Simulation summary

compound & symmetry & system & functional & remark & result \\
\hline
wurtzite AlN with Ca on 16.7% of the cation sites and Ti on 16.7% of the cation sites & - & (0001) film at 0% biaxial strain, one quasi-random Al32Ca8Ti8N48 cell & r²SCAN+rVV10 & - & N effective coordination number 3.5; average bond distance of N to its bonded neighbors 1.918 Å \\
bare Cu(111) & - & Br atom (bonded to 3 Cu of the surface) of reacted SiBr4 (split into Br3Si (on Cu) and Br (on Cu)), coverage 1.14 per nm² & r²SCAN ΔSCF on r²SCAN+rVV10 geometries & not checked against measurements; other products may be lower & Br 3d5/2 BE shift (after adding the work function of the surface without adsorbates, reference: Br attached to Si in SiBr$_4$ vapor) -2.97 eV; initial-state contribution to the Br 3d5/2 core-level shift relative to Br bonded to Si in gas-phase SiBr$_4$, with the work function of the adsorbate-free surface added -0.10 eV; electronic relaxation part of the work-function-corrected bromine 3d5/2 XPS shift vs. Br attached to Si in SiBr$_4$ vapour (Φ of the adsorbate-free surface added) -2.87 eV \\
amorphous Ta$_2$O$_5$ with 4.7 OH per 100 Å² of surface & - & H2 adsorbed on a full inhibitor layer of aniline (bound by aniline + OH* → C6H6N* + H2O; 3.9 per nm²), 1.27 nm² supercell & r²SCAN+rVV10 & one patch of a glass that a learned potential made; the slab has a lower form & supercell dipole moment change due to adsorption, positive when the positive end points to the vacuum -0.01 e Å; zero-point energy (ZPE) contribution to the adsorption energy 0.09 eV; ΔS$_{ads}$ (harmonic, 250 °C, 1 bar) -95 J/(mol K) \\
hydroxylated α-cristobalite SiO$_2$(101) (4.9 OH/nm², single silanols) & - & etch step (*O)3TiF + HF(g) + H2O(g) → (*O)2TiF2···*OH + H2O(g) (HF adding across the Ti-O back bond, with H2O as the proton's relay; Ti in place of the reacting Si atom), 1.63 nm² surface cell & HSE06-D3(BJ)//r²SCAN+rVV10 with a CCSD(T) cluster correction & not checked against measurements; a lower adsorbed state, with the proton already passed, may exist & energy change on co-adsorbing the two unreacted molecules (negative means bound) -1.38 eV \\
dissociation of adsorbed CHOH into adsorbed HCO and an adsorbed H atom on Si-terminated MnP-type RhSi(011) (axes b < a < c) & - & - & optB88-vdW//rev-vdW-DF2 & not checked against measurements & ΔE$_{rxn}$ (species adsorbed separately) -0.46 eV \\
amorphous In-Ga-Zn oxide (In:Ga:Zn = 1:3:2) & - & O atom (bonded to 1 In, 1 Ga and 1 Zn; 3.92 Å from the defect) at interstitial H (charge -1; as H on metal; nearest metals Zn at 1.8 Å, In at 1.8 Å, Ga at 2.6 Å, Zn at 2.9 Å and Zn at 3.0 Å) & r2SCAN & such values missed their lab check; a learned potential made the glass; usually not the lowest form at this charge; the sign means little, as η is near 1 & ¹⁷O C_Q 4.21 MHz; asymmetry η$_Q$ of the quadrupole coupling tensor 1 \\
amorphous Si$_3$N$_4$ surface with 4.3 NH$_2$ nm⁻² and 4.3 NH nm⁻² & - & reaction N-H* + Ru(dmpd)2 → N-Ru(dmpd)* + Hdmpd (Ru(dmpd)2 = bis(2,4-dimethylpentadienyl)ruthenium) at a full inhibitor layer of acetic acid (bound by AcOH + NH2* → C2H3O2* + NH3; 4.3 per nm²), 1.16 nm² surface unit cell, gas-phase pressure of 10 Pa & transition-state theory on ωB97M-V//r²SCAN+rVV10 & not checked against measurements; a higher saddle may lie on the way; a spectator ligand has slipped on or left its metal; its edge-sharing tetrahedra may be unusually reactive; one patch of a glass that a learned potential made; the slab has a lower form; with estimated vibrations & log₁₀ of the net reaction rate per surface site (s⁻¹) at 150 °C, side reactions ignored -34.2; log₁₀ of the net reaction rate per surface site (s⁻¹) at 250 °C, side reactions ignored -28.1; log₁₀ of the net reaction rate per surface site (s⁻¹) at 350 °C, side reactions ignored -23.9 \\
elementary step NH$_3$* → NH$_2$* + H* on NH-covered Ru(0001) with 9.8 preadsorbed NH per nm² & - & surface cell area 1.02 nm² & harmonic transition-state theory on RPBE//rev-vdW-DF2 & the layer rearranges into a higher form than its reference, and a lower one may exist; the reactant is unbound in this method, so this means little & log10 k$_f$(200 °C) in s⁻¹ 1.5; log10 k$_f$(300 °C) in s⁻¹ 3.5; log10 k$_f$(400 °C) in s⁻¹ 5.0 \\
gaseous Y(OMe)2⁻ & - & anion of: dimethoxoyttrium & ωB97M-V//ωB97X-D3(BJ) & - & ground-state 2S + 1 value 1 \\
polar orthorhombic (Pca21) HfO$_2$ & - & (011)-oriented layer strained biaxially by 0%, whole-crystal polarization flip in which oxygen goes through the planes of metal atoms, by way of Pbcm & HSE06 on r²SCAN+rVV10 geometries & not checked against measurements & activation barrier for ferroelectric switching 201.8 meV per formula unit \\
electron-induced loss of a singly charged bromine cation from gas-phase GeOBr$_2$ leaving neutral GeOBr and 2 free electrons & - & - & PBE0-D3(BJ)//ωB97X-D3(BJ) & not checked against measurements & thermodynamic energy threshold E$_{thr}$ at 0 K 14.46 eV \\
gas-phase dissociative electron attachment e⁻ + ZnCp2 → ZnCp⁻ + Cp & - & - & r²SCAN-D4//ωB97X-D3(BJ) & not checked against measurements & thermodynamic energy threshold E$_{thr}$ at 0 K 0.66 eV \\
gaseous Hf(EtCp)(NMe2) & - & name: (dimethylamido)(ethylcyclopentadienyl)hafnium & PBE0-D3(BJ)//ωB97X-D3(BJ) & - & electronic energy difference (triplet minus singlet) 0.06 eV \\
Hf(HI)(NH) adsorbed on Hf/N-terminated HfN(100) & - & - & RPBE//rev-vdW-DF2 & the same calculation in rev-vdW-DF2 missed its lab check; the program warned about an electronic state; some starts fell apart, so it may be short-lived & formation energy relative to Hf(s), HI(g), NH$_3$(g) and H$_2$(g) -0.16 eV \\
ZnInGaO4 & R3m & Y on Ga's site, ordered model, neutral & r²SCAN + T-matrix & not checked against measurements; the real, disordered material conducts heat much less well & ν$_{res}$ for phonon scattering 2.5 THz \\
a-InGaZnO (In:Ga:Zn = 2:1:1) & - & Zn atom (bonded to 5 O; 3.45 Å from the defect) at interstitial H (charge -1; as H on metal; nearest metals Zn at 1.6 Å, Ga at 1.8 Å, In at 3.0 Å, In at 3.2 Å and Zn at 3.3 Å) & LAK on r²SCAN geometries & such values missed their lab check; a learned potential made the glass; usually not the lowest form at this charge & ⁶⁷Zn C_Q -24.0 MHz \\
a regular O atom near the interface of amorphous Al2O3 on amorphous InGaZn4O7 & - & 0.2 Å into the amorphous Al2O3 from interface 1, total charge +1, reaction: O-H → H on another O, sought towards the channel's middle & r2SCAN & one path at one site in one model; the reactants have a lower arrangement; not checked against measurements & activation barrier in the forward direction 0.87 eV; energy of reaction (final minus initial state) -0.38 eV \\
gaseous ZrF4(thf) & - & name: tetrafluoro(tetrahydrofuran)zirconium & r²SCAN-D4//ωB97X-D3(BJ) & not checked against measurements; the ion is at best metastable & negative-ion vertical detachment energy 1.03 eV \\
electron-induced loss of a singly charged chlorine cation from gas-phase BCl$_3$(NH$_3$) leaving neutral BCl$_2$(NH$_3$) and 2 free electrons & - & - & PBE0-D3(BJ)//ωB97X-D3(BJ) & not checked against measurements & thermodynamic energy threshold E$_{thr}$ at 0 K 17.85 eV \\
hydrogenated amorphous silicon nitride (SiN:H) with 20% H (modelled as Si44N62H26) & - & reaction Si-N + H2 → Si-H + H-N of one molecule with one Si-N bond, at one 1.78 Å bond picked for a low product, with the attacked Si bonded to 4 N, and the leaving N to 3 Si at angles of 124° and 124° to the bond & r²SCAN+rVV10 & barely checked against measurements; the glass is a bond-switching model; other bonds change too; probably about 0.2 eV too low, to judge by coupled cluster on molecules & energy of the transition state with respect to the separated reactants (free molecule and glass) 1.27 eV; activation energy relative to the molecule's lowest-energy state next to the bond 1.22 eV \\
isolated system of one neutral iron atom and one neutral iridium atom & - & lowest state found, E(AB) − E(A) − E(B) & scalar-relativistic PBE0 & not checked against measurements; lacks spin-orbit coupling, which matters here & interaction potential at an internuclear distance of 1 Å 137.6 eV; interaction potential at an internuclear distance of 1.1 Å 81.13 eV; interaction potential at an internuclear distance of 1.2 Å 47.37 eV; interaction potential at an internuclear distance of 1.3 Å 27.34 eV; interaction potential at an internuclear distance of 1.4 Å 15.59 eV; interaction potential at an internuclear distance of 1.5 Å 8.798 eV \\
single Cu atom on free-standing monolayer 1H-TaS$_2$ with a single Ta vacancy & - & - & RPBE on rev-vdW-DF2 geometries & the same calculation in r2SCAN+rVV10 missed its lab check & adsorption energy at the most stable site, relative to the isolated atom (positive = bound) 4.48 eV; energy at the top of the pass-through barrier, relative to the atom far from the sheet -3.76 eV; energy at the most stable site relative to an adatom on the pristine sheet -2.03 eV; energy of the penetration transition state referenced to the adatom on the pristine sheet -1.30 eV \\
hydroxylated wurtzite ZnO(0001) (5.6 bridging OH/nm²) & - & surface Zn atom (bonded to 3 O, and to N of the adsorbate; 1.2 Å below the adsorbate-free surface's top heavy atom) beside the adsorbed product of the step O-H* + Sn(NMe2)4 → O-Sn(NMe2)3* + HNMe2, at a coverage of 0.92/nm² & r²SCAN ΔSCF on r²SCAN+rVV10 geometries & its lab check passed, but had no case like this; the slab has an unscreened polarization field; the slab's own field lowers the top's lines by roughly 0.2 eV against the substrate's; the product may have lower forms & ΔBE(Zn 2p3/2) vs. the substrate peak 0.18 eV; initial-state contribution to the Zn 2p3/2 core-level shift relative to the substrate peak 0.21 eV \\
CF$_3$C(O)O(a) → CF$_2$C(O)O(a) + F(a) on the Rh(211) facet & - & - & harmonic transition-state theory on optB88-vdW//rev-vdW-DF2 & the same calculation in rev-vdW-DF2 missed its lab check on barriers & log10 k$_f$(200 °C) in s⁻¹ 0.6; log10 k$_f$(300 °C) in s⁻¹ 2.8; log10 k$_f$(400 °C) in s⁻¹ 4.4; log₁₀(k_−1/s⁻¹), reverse step, per site with θ = 1 for each reacting adsorbate, T = 300 °C -0.3 \\
*SiIN(CH$_3$)$_2$ → *SiN(CH$_3$)$_2$ + *I on t-WSi$_2$(112) (tetragonal phase, Si-terminated) & - & - & RPBE//rev-vdW-DF2 & - & forward activation barrier from the adsorbed reactant 0.06 eV \\
a-InGaZnO (In:Ga:Zn = 5:1:3) & - & In atom (bonded to 6 O; 3.76 Å from the defect) at interstitial H (charge -1; as H on metal; nearest metals Zn at 1.7 Å, Zn at 1.8 Å, Zn at 1.9 Å, In at 3.3 Å and In at 3.3 Å) & r2SCAN & such values missed their lab check, which had only other elements; a learned potential made the glass; usually not the lowest form at this charge & ¹¹⁵In quadrupolar coupling constant C_Q -168 MHz; asymmetry η$_Q$ of the quadrupole coupling tensor 0.54 \\
TiN(100) (clean surface) & - & diethylzinc adsorbed, 1.16 nm² surface unit cell, gas-phase pressure of 10 Pa & transition-state theory on optB88-vdW//r²SCAN+rVV10 & not checked against measurements & log10 of the equilibrium site occupancy (fraction of sites) by the intact molecule at 250 °C, neglecting reactions -3.8 \\
F_O in amorphous In-Ga oxide (In:Ga = 3:1) & - & - & r2SCAN & a learned potential made the glass; not checked against measurements; the sites that gave a value needn't be typical & standard deviation over sites of the reaction energy for filling the O vacancy from ½F$_2$ (charge 0 when empty, +1 when filled, Fermi level at the CBM) 0.37 eV \\
2H-tungsten disulfide & P6$_3$/mmc & Ni$_\text{W}$ center & HSE06 & less sure for a partly filled d or f shell; a lower state may be missing; this method missed its lab check & acceptor ionization energy (0/1-) 0.57 eV; E$_c$ − ε(0/1-) 1.02 eV \\
the fourth transition state in the aqueous cleavage of the Si-N bond of Si(NH2)3-NHSiH3 (a cluster model of silicon nitride) by water (helped by ethylenediamine) & - & 3 further explicit waters, etchant at 1 mol/L, associative path; at this point: H transfer & ωB97M-V/SMD//B3LYP-D4 & - & Wiberg bond order between the central Si and the leaving N 0.50; IAO charge on the central Si atom 1.70 e; IAO partial charge of the leaving nitrogen atom -1.05 e \\
GeCl$_4$ + Si$_2$H$_6$ → GeHCl$_3$ + SiH$_3$SiH$_2$Cl (gas-phase ligand exchange) & - & - & transition-state theory with Eckart tunneling on CCSD(T)//ωB97X-D3(BJ) & not checked against measurements; its basis overbinds saddles with such heavy atoms, so the barrier is probably too low & common logarithm of the high-pressure limiting rate coefficient in cm³ molecule⁻¹ s⁻¹ at 100 °C -39.0; common logarithm of the high-pressure limiting rate coefficient in cm³ molecule⁻¹ s⁻¹ at 200 °C -33.6; common logarithm of the high-pressure limiting rate coefficient in cm³ molecule⁻¹ s⁻¹ at 300 °C -30.1; common logarithm of the high-pressure limiting rate coefficient in cm³ molecule⁻¹ s⁻¹ at 400 °C -27.6 \\
clean W(110) & - & tetrakis(dimethylamido)molybdenum adsorbed on a full inhibitor layer of bis(dimethylamino)dimethylsilane (bound by SiMe2(NMe2)2 → SiC4H12N* + C2H6N*; 1.3 per nm²), 1.48 nm² surface unit cell, gas-phase pressure of 10 Pa & transition-state theory on r²SCAN+rVV10 & not checked against measurements; with estimated vibrations & log10 of the equilibrium site occupancy (fraction of sites) by the intact molecule at 250 °C, neglecting reactions -9.2 \\